When BaHg2Bi4 (Cmmm) is calculated with rev-vdW-DF2 (remark: doubtful), the density of states within about 0.2 eV of the Fermi level is 0.489 states/eV per atom.
We ran HSEsol on lanthanum carbide (Fm-3m) and found that its theoretical band gap is 0.0 eV. In the lab, LaC2 (tI6 (CaC2 type), I4/mmm) shows a band gap of 0 eV (a metal, no gap).
When Ba2Mg6Si2Ge (Amm2) is calculated with LDA, the theoretical band gap is 0.0 eV.
We ran PBEsol on MgV2B6 (P6/mmm) and found that its density of states within about 0.2 eV of the Fermi level is 0.257 states/eV per atom, its shear modulus (Hill average) is 233.9 GPa, its Young's modulus (Hill average) is 532.4 GPa, its elastic constant C11 is 634.3 GPa, its elastic constant C12 is 81.21 GPa and its elastic constant C13 is 94.78 GPa.
We ran r2SCAN on Nb2IrAl3 (P63/mmc) and found that its volume is 15 Å³ per atom.
We ran r2SCAN on ZnInSbTe (R3m) and found that its formation energy is -0.4 eV per atom.
When Hf4CuAu3Ge8 (I-42m) is calculated with r2SCAN, the volume is 17 Å³ per atom.
When Cs2PbCl5Br (I4mm) is calculated with PBEsol, the volume is 32 Å³ per atom.
We ran r2SCAN on Cs2PtAs2 (Cmcm) and found that its shear modulus (Hill average) is 8.68 GPa, its Young's modulus (Hill average) is 22.66 GPa, its Poisson's ratio (Hill average) is 0.305, its longitudinal speed of sound in a polycrystal is 2.297 km/s and its transverse speed of sound in a polycrystal is 1.216 km/s.
We ran PBEsol on Mg2PbHg4Te7 (R3m) and found that its formation energy is -0.3 eV per atom.
When Ni5TlP (P4/mmm) is calculated with HSE12s+SOC, the density of states within about 0.2 eV of the Fermi level is 0.135 states/eV per atom.
When CaAl2Te4 (I422) is calculated with PBEsol, the mean electron effective mass is 0.26 electron masses.
When Ge2S3H2 (R-3) (+0.75% biaxial strain in the (0001) plane) is calculated with HSE06+D3, the strain normal to the (0001) plane is -0.734 %.
When Ti3Mo2Cu (P-3m1) is calculated with MACE-MPA-0 (machine-learned potential), the lowest optical phonon at the zone centre (negative if imaginary) is 150.6 cm⁻¹.
When RbKSc2S4 (P-6m2) is calculated with DD-RSH-CAM, the theoretical band gap is 3.4 eV.
We ran r2SCAN on Pd3In2Sn3 (R-3m) (at p = 5 GPa) and found that its lattice constant a is 6.480 Å, its lattice constant c is 12.85 Å, its density is 9.652 g/cm³, its mean distance to the nearest neighbour is 2.843 Å, its shortest distance from In to its first shell of neighbours is 2.843 Å and its longest distance from In to its first shell of neighbours is 2.843 Å.